Computed values

Formula  Symmetry  Theory  Result
Ge10 Ir4 Tm5  P4/mbm  DFT (r2SCAN)  5d-projected electron count per Tm site in the occupied bands 2.1; mean energy of the filled thulium 5d states measured from the Fermi level -3.16 eV; 5d-projected electron count per Ir site in the occupied bands 8.1; mean energy of the filled iridium 5d states measured from the Fermi level -3.39 eV; 4s-projected electron count per Ge site in the occupied bands 1.4; mean energy of the filled germanium 4s states measured from the Fermi level -9.13 eV
Au3 Ge1 Sn4 Sr2  P-4m2  DFT (r2SCAN)  5d-projected electron count per Au site in the occupied bands 9.7; mean energy of the filled gold 5d states measured from the Fermi level -5.07 eV; 5s-projected electron count per Sn site in the occupied bands 1.6; mean energy of the filled tin 5s states measured from the Fermi level -7.47 eV; 5p-projected electron count per Sn site in the occupied bands 3.0; mean energy of the filled tin 5p states measured from the Fermi level -3.18 eV
Pd1 Se2 Te1 Y4  P2/m  r²SCAN+rVV10  5p-projected electron count per Te site in the occupied bands 4.5; mean energy of the filled tellurium 5p states measured from the Fermi level -4.32 eV; 4p-projected electron count per Se site in the occupied bands 4.6; mean energy of the filled selenium 4p states measured from the Fermi level -4.81 eV
ZrO<sub>2</sub> (zirconium oxide)  P4/n  DFT (r2SCAN)  4d-projected electron count per Zr site in the occupied bands 1.7; occupied Zr 4d band center relative to the valence band maximum -3.32 eV; 2p-projected electron count per O site in the occupied bands 4.9; occupied O 2p band center relative to the valence band maximum -2.29 eV